Simulation summary

Y₆MnAs₂ [#189] by r²SCAN+rVV10 => first-neighbor distance r(Y–Mn) 2.90 Å, first-neighbor distance r(Y–As) 3.00 Å
Zn₃Al₄Cr₂O₁₂ [#12] by r²SCAN+U => first-neighbor distance r(Al–O) 1.90 Å, first-neighbor distance r(Zn–O) 1.95 Å, first-neighbor distance r(Cr–O) 1.98 Å